Simulation summary

Crystal  Space group  Theory  Remark  Mean electron mass [electron masses]
KCaAs  P4/nmm  r²SCAN  -  0.27
monoclinic Sb6S2Te7  C2/m, #12  GAM  -  0.20
Ba2AuO2I  R-3m  rev-vdW-DF2  -  0.62
rhombohedral Li2PbMnCl6  R-3, #148  BEEF-vdW  -  1.89
trigonal BaTlAs  P3m1, #156  LDA  -  0.27
RbK2Tl3I6  C2/m  TPSS  -  0.45
monoclinic RuFeP4  P2/m, #10  r²SCAN  -  1.11
Ba2Sc2Au2Te5Se  Pm  r²SCAN  doubtful: the gap is so narrow that the bands may be inverted  0.45
monoclinic Mo4S5Se2Te  Pm, #6  r2SCAN+D3(BJ)-ATM+SOC  doubtful  0.69
Be3ZnTe2S2  Cmm2  optPBE-vdW  -  0.30
monoclinic Hf2ZrS3Se3  Cm, #8  BEEF-vdW  doubtful  0.54
orthorhombic CsRbTe3  Cmc21, #36  AM05  -  0.50